r2SCAN+D3(BJ)-ATM run on C6H4F4Br2N2 (P-1) (remark: doubtful) finished: hole mass (harmonic mean over directions) = 2.022 m_e
OFR2 run on Mo2RhNi (Pmmn) (remark: doubtful: it includes the strain energy of another functional's geometry) finished: energy of formation = -0.1 eV per atom
PBEsol run on CrFe4Ni3 (C2) (remark: doubtful) finished: energy of formation = 0.0 eV per atom
PET-OMat-S (machine-learned potential) run on Sc4Ir3 (R-3m) finished: volume = 19 Å³ per atom